Calculations on the reaction Cl* + H* → HCl(g) (recombinative desorption) at neighbouring atoms of two dimers in one row (Ge-Cl and Ge-H) on otherwise clean Ge(001)-2×1 in which one Ga atom replaces the first atom's dimer partner (surface cell area 2.56 nm²) with RPBE//r2SCAN+rVV10 (remark: r2SCAN+rVV10 missed its lab check on barriers; the saddle may be that of another motion) yield an activation energy of 1.56 eV and an activation energy of the reverse reaction starting from the adsorbed products of 0.05 eV.
With r2SCAN+rVV10, we obtain for a wurtzite Al₀.₈₆Sc₀.₁₄N(0001) capacitor with shorted WSi₂(110) electrodes (8 cation planes thick, ordered alloy with zigzag chains of the rarer cation, tetragonal WSi2 strained to fit the film, abrupt single-domain model, at the interface that the polarization points toward) (remark: not checked against measurements; the electrode is strained by up to 7.7%; an electrode reconstructed) an interfacial Sc–Si contact density (Sc in the film, Si in the electrode) of 3.3 per nm², a minimum distance between Sc in the film and Si in the electrode of 2.78 Å, an average Sc(film)–Si(electrode) bond length of 2.82 Å, an interfacial Sc–W contact density (Sc in the film, W in the electrode) of 3.3 per nm², a minimum distance between Sc in the film and W in the electrode of 3.38 Å and an average Sc(film)–W(electrode) bond length of 3.55 Å.
Calculations on gaseous B(OMe) (name: methoxoboron) with binary-encounter-Bethe (BEB) theory on G0W0 levels//ωB97X-D3(BJ) (remark: not checked against measurements) yield a σ_ion (total, electron impact, 10 eV) of 0.0974 Å², a σ_ion (total, electron impact, 12 eV) of 0.442 Å², a σ_ion (total, electron impact, 15 eV) of 1.03 Å², a σ_ion (total, electron impact, 20 eV) of 2.24 Å², a σ_ion (total, electron impact, 30 eV) of 4.21 Å² and a σ_ion (total, electron impact, 50 eV) of 5.92 Å².
Calculations on the band of the bend of OH bonded to Hf and Si (one mode per cell) at the reacting site before the step O-HfCl3* + glycol → O-HfCl2(OCH2CH2OH)* + HCl (earlier: HfCl4 binds at O-H and loses Cl as HCl) on OH-terminated α-cristobalite SiO₂(101) with 4.9 single Si-OH groups per nm² (1.6 nm² supercell) with GGA-PBEsol (remark: not checked against measurements) yield an absolute IR intensity A per cell (E-field perpendicular to the surface) of 110 km/mol.
With r2SCAN with HSE06 band edges, we obtain for W on Sr's site in Aurivillius-phase SrBi2Ta2O9 [Cmc21] (with the pure elements as reservoirs) (remark: not checked against measurements) a defect formation energy at mid-gap of 2.78 eV and an equilibrium charge state for a mid-gap Fermi level of 4 e.
With PBEsol on HSE06 geometries, we obtain for Irᵢ in beta-silicon nitride (charge 0, spin 1/2, about C1 symmetry, nucleus: N with 3 Si at 1.74 to 1.79 Å and 1 Ir at 2.43 Å, 2.43 Å from the atom with the most spin) an a_iso(¹⁴N) of 27.6 MHz, an axial part b of the ¹⁴N hyperfine interaction (A∥ = a_iso + 2b) of 7.36 MHz, a ¹⁴N nuclear quadrupole coupling constant of -1.14 MHz and a local spin population from Voronoi analysis of 0.143 electrons.
With r²SCAN, we obtain for Pd_Zr in zircon (ZrSiO₄) (remark: this charge state isn't settled) a QTAIM charge of the Pd atom with the defect in the +2 charge state of 1.62 e and a QTAIM charge of the Pd atom with the defect in the +1 charge state of 1.61 e.
With r²SCAN, we obtain for the Ru–vacancy pair moving on the Nb sublattice in body-centered cubic niobium (path: the lowest for long-range travel) (remark: a loosely converged saddle; an unconfirmed saddle) a migration barrier of 1.70 eV.
Calculations on an O atom (bonded to 1 N at 1.48 Å and 2 Hf at 2.35 to 2.40 Å; 1.5 Å from the defect's centre; 0.4 Å into the amorphous HfO2 from the interface at the N face (000-1) of GaN) at an N dangling bond (backed by three Ga) (charge +1; 0.9 Å into the GaN from the interface at the N face (000-1) of GaN) in a stack of HfO₂/GaN(0001) with HSE06 ΔSCF (remark: atoms' shifts narrowly missed their lab check; one small model of the interface; the defect has rebonded away from its first site) yield an O 1s BE shift (reference: mean peak position inside the amorphous HfO₂, defect absent) of 1.31 eV.
Calculations on Re_Ga in wurtzite gallium nitride [P6₃mc] (defect conc. 1E20/cm3, q = +2, 2 unpaired e⁻, excl. free-carrier scattering) with HSE06 (partly with r2SCAN force constants) + T-matrix and Boltzmann transport (remark: the same calculation in r2SCAN missed its lab check on dopants that give free carriers; leaves out scattering by the defect's spin or reorientation; from a small supercell, whose images affect the defect strongly) yield a mean inverse phonon lifetime at 1 THz from the defect mass difference alone of 0.14 ns⁻¹, a mean inverse phonon lifetime at 1.5 THz from the defect mass difference alone of 0.86 ns⁻¹, a mean inverse phonon lifetime at 2 THz from the defect mass difference alone of 3.8 ns⁻¹, a mean inverse phonon lifetime at 3 THz from the defect mass difference alone of 72 ns⁻¹, a mean inverse phonon lifetime at 4 THz from the defect mass difference alone of 89 ns⁻¹ and a mean inverse phonon lifetime at 6 THz from the defect mass difference alone of 34 ns⁻¹.
With harmonic transition-state theory on r2SCAN+rVV10//rev-vdW-DF2, we obtain for the reaction Rh(EtCp)(cod)* → Rh(cod)* + (EtCp)* on Rh(100) (cod: 1,5-cyclooctadiene) (remark: the same calculation in rev-vdW-DF2 missed its lab check on barriers; an adsorbed state has a lower form, perhaps behind a barrier; only an estimate, as no saddle converged) a base-10 logarithm of the forward reaction rate constant in s⁻¹ at 200 °C of 10.0, a base-10 logarithm of the forward reaction rate constant in s⁻¹ at 300 °C of 10.4 and a base-10 logarithm of the forward reaction rate constant in s⁻¹ at 400 °C of 10.7.
Calculations on the etch step H2O2(g) → H2O (near the surface, with no covalent bond to it) + O (on the site's own Si and its neighbour Si), with the surface's Si-Si (the named bond) parted (the first reaction of H2O2 near the Si-Si chain bond of (*Si)(*SiH)Si(OH)2; once the site has reacted with 1 H2O) on (110) surface of silicon with every outermost atom terminated by a single hydrogen atom (1.25 nm² supercell) with r2SCAN+rVV10 (remark: this method missed its lab check on barriers; another bond may react more easily) yield an E_act (adsorbed reactants → TS) of 0.69 eV, an E(TS) − E(separated reactants) of 0.07 eV and a reverse barrier of 5.65 eV.